DFT results

MnS2, atomically thin sheet
functional: r2SCAN+rVV10
ionization energy: 5.99 eV

SrLaAsS(11-20) slab (R3m, No. 160), 8.6 Å slab
functional: SCAN
ionization energy: 3.83 eV

SrSiO3 (Pna21), (010) surface, 5.6 Å film
functional: HSE12s
ionization energy: 6.52 eV

SnSi3C2Ge2(110) slab (Fmm2, No. 42), 12.3 Å slab
functional: DFT (PBEsol)
ionization energy: 4.69 eV

HfTiSnS6 (Cm, No. 8), atomically thin sheet, 1 monolayer
functional: DFT (r2SCAN)
ionization energy: 6.75 eV

Cd3Se2Te (Cc), (010) surface, 3.8 Å film
functional: DFT (PBEsol)
ionization energy: 5.51 eV

alpha-cristobalite GeO2 (P41212), (001) surface, 7.2 Å film
functional: hybrid DFT (HSE06)
ionization energy: 9.17 eV

AgInSTe (Cc), (010) surface, 13.0 Å film
functional: hybrid DFT (HSE06)
ionization energy: 6.03 eV

KBiSeTe(11-20) slab (R3m, No. 160), 4.4 Å slab
functional: GAM
ionization energy: 4.42 eV

Pb4SSe2Te (R3m), (11-20) surface, 10.8 Å film
functional: DFT (PBEsol)
ionization energy: 4.59 eV

SrCa2Te3(001) slab (Immm, No. 71), 13.6 Å slab
functional: DFT (LDA)
ionization energy: 4.55 eV

MgHN(110) slab (Ama2, No. 40), 7.0 Å slab
functional: DFT (PBEsol)
ionization energy: 4.53 eV

CaTi2WO8(100) slab (C2/m, No. 12), 3.5 Å slab
functional: HISS
ionization energy: 6.32 eV

YScTe3 (P21/m), (010) surface, 6.3 Å film
functional: optPBE-vdW
ionization energy: 5.27 eV

Ge5S2Se2Te(010) slab (Cm, No. 8), 3.9 Å slab
functional: HISS+SOC
ionization energy: 5.42 eV

YScAu2Ge2 (P3m1), (11-20) surface, 8.7 Å film
functional: DFT (r2SCAN)
ionization energy: 4.00 eV

Zn3S2Se (P3m1), (11-20) surface, 3.9 Å film
functional: TPSS
ionization energy: 6.01 eV

Ca2MnO4(010) slab (Pbam, No. 55), 4.6 Å slab
functional: hybrid DFT (HSE06)
ionization energy: 5.19 eV

SnSiGe2(110) slab (Imm2, No. 44), d_slab = 3.9 Å, hydrogen termination
functional: hybrid DFT (HSE06)
ionization energy: 6.13 eV

Al2NP(110) slab (Pmc2_1, No. 26), 15.1 Å slab
functional: DFT (PBEsol)
ionization energy: 5.27 eV

Mg3ZnO4(100) slab (Imm2, No. 44), 3.5 Å slab
functional: HISS
ionization energy: 6.64 eV

CsRbTe3(110) slab (Cmc2_1, No. 36), 13.7 Å slab
functional: DFT (PBEsol)
ionization energy: 3.99 eV

monoclinic Cu2SiS3(010) slab, 11.0 Å slab
functional: HSEsol
ionization energy: 6.08 eV

Cs2AgGaCl6 (Fm-3m), (110) surface, 7.2 Å film
functional: DFT (r2SCAN)
ionization energy: 6.74 eV